DFT results

calcium scandium gold germanide CaScAu2Ge2 (P-3m1) / DFT (LDA) / average DOS within approximately ±0.2 eV of the Fermi level 0.458 states/eV per atom
tantalum hafnium carbide Ta2HfC (P63/mmc), P = 15 GPa / r²SCAN+SOC / average DOS within approximately ±0.2 eV of the Fermi level 0.797 states/eV per atom
Ba3Pd2Ag2 (Immm) / DFT-PBEsol / average volume per atom 28.8 A^3/atom
iridium magnesium silicide Ir4Mg3Si (I4/mmm) / r²SCAN+SOC / E_f -0.50 eV per atom
BiTeF (P3m1) / PBEsol+D3(BJ) (remark: doubtful: it relaxed to a cell whose proportions differ from the given one's by over 8%) / hole effective mass (harmonic mean over directions) 0.324 mₑ
In2Si2O7 (C2/m), +1.6% uniaxial deformation along [001] / DFT-HSE06 / calculated minimum vertical band gap 4.800 eV / strain energy 1.416 meV per atom / axial stress under uniaxial loading (tensile positive) 2.546 GPa
tantalum molybdenum oxide Ta2MoO6 (P-31m) / PBEsol+DMFT / maximum long-time d-shell magnetic moment in the paramagnetic phase 2.723 Bohr magnetons / maximum short-time (τ = 0) d-shell moment 2.923 Bohr magnetons
nickel antimonide Ni7Sb (Fm-3m) / DFT-PBEsol / incompressibility 207 GPa
AlIn2N2P (P3m1), shear strain of +1.12% between the [11-20] and [1-100] directions / DFT-r2SCAN / average DOS within approximately ±0.2 eV of the Fermi level 0.091 states/eV per atom / strain energy 0.303 meV per atom / shear stress σs 0.498 GPa
cubic perovskite BaBiO3, P = 16 GPa / mBEEF / average DOS within approximately ±0.2 eV of the Fermi level 0.137 states/eV per atom
scandium tin sulfide Sc2SnS4 (Cmcm) / MS-B86bl / calculated minimum vertical band gap 1.293 eV
Au3Ge (I4/mmm) / PET-OMat-S (machine-learned potential) / total energy with respect to the Pmmn structure 9.11 meV per atom
Bi2AsSe2 (C2/m), at 4 GPa / HSE06+D3(BJ) / calculated energy band gap 0.17 eV
In3GaTeS3 (Pm), +1% isotropic strain within the (001) plane / DFT-PBEsol / strain energy 0.830 meV per atom / avg. in-plane stress (+ = tension) 0.603 GPa
Ca2Zn4S5Te (P3) / PET-OMAD-S (machine-learned potential) / GH 13.89 GPa / Young's modulus E in the Hill approximation 38.35 GPa / elastic stiffness constant C11 75.62 GPa / elastic stiffness constant C12 46.90 GPa / elastic stiffness constant C13 39.59 GPa / elastic stiffness constant C33 76.54 GPa
intermetallic Sr2Pt6Sn (C2/m), cell parameters taken from Sr2Ni6Sn / DFT-HSE06 / average DOS within approximately ±0.2 eV of the Fermi level 0.233 states/eV per atom
AlBN2 (P3m1) / rev-vdW-DF2 / calculated energy band gap 2.00 eV
LiNiO6I (P312) / LDA+U (remark: without LO-TO splitting) / highest-frequency Γ mode without LO–TO splitting 670 cm⁻¹
intermetallic Sr2PdGa3 (Fmmm) / DFT-r2SCAN / density 5.379 g cm⁻³ / mean nearest-neighbour (NN) spacing 2.775 Å / lattice parameter a 8.844 Å / b lattice parameter 9.210 Å / unit-cell parameter c 14.88 Å / minimum Pd–neighbor distance d_min 2.509 Å
gold copper phosphide AuCu5P (P4/mmm) / vdW-DF3-opt2 / E_f -0.02 eV per atom
Ga7N2As3Sb2 (R3m), P = 2 GPa / BEEF-vdW / average DOS within approximately ±0.4 eV of the Fermi level 0.143 states/eV per atom
TaGeBi (P4/nmm), on the lattice of TaGeSb / DFT (LDA) / average DOS within approximately ±0.2 eV of the Fermi level 0.306 states/eV per atom
MoRu2Al6 (Fmmm), -0.5% biaxial strain in the (001) plane / SevenNet-l3i5 (machine-learned potential) / average volume per atom 14.4 A^3/atom
NaScAs2O7 (C2), +2% biaxial strain in the (001) plane, other dimensions held / DFT-HSE06 / mean nearest-neighbour (NN) spacing 1.783 Å / shortest bond length from As to its first coordination sphere 1.673 Å / d_max from As to its first coordination shell 1.767 Å
bismuth indium sulfide BiInS3 (Cmc21) / PET-OMAD-S+D3(BJ) (machine-learned potential) (remark: without LO-TO splitting) / highest-frequency Γ mode without LO–TO splitting 337 cm⁻¹
hafnium niobium tin sulfide Hf2NbSnS8 (P2/m) / HSE06+D3(BJ) / average DOS within approximately ±0.4 eV of the Fermi level 0.181 states/eV per atom
intermetallic Y3NiIn5 (P-62m) / DFT (LDA) (remark: doubtful: it includes the strain energy of another functional's geometry) / E_f -0.60 eV per atom
CuSiPS (R3m), cell parameters taken from CuSiAsS / PBE0 / calculated minimum vertical band gap 2.009 eV / median optical transition energy E_med 5.957 eV
Hf3GeN (Cmcm), +1.6% isotropic strain within the (100) plane / DFT-r2SCAN / d_max from N to its first coordination shell 2.279 Å / strain perpendicular to the (100) plane -1.563 %
tin germanide SnGe3 (P-4m2) / DFT-r2SCAN / average volume per atom 25.8 A^3/atom
Ti2MnIr2PdAl2 (P-4m2), +0.8% isotropic strain within the (001) plane / DFT-r2SCAN / lattice parameter a 4.282 Å / unit-cell parameter c 6.104 Å / density 10.32 g cm⁻³ / mean nearest-neighbour (NN) spacing 2.605 Å / shortest bond length from Al to its first coordination sphere 2.611 Å / d_max from Al to its first coordination shell 3.169 Å
Sr2Ca2Sb2Se (I4/mmm), cell parameters taken from Ba2Ca2Sb2Se / DFT-HSE06 / CBM effective mass 0.13 mₑ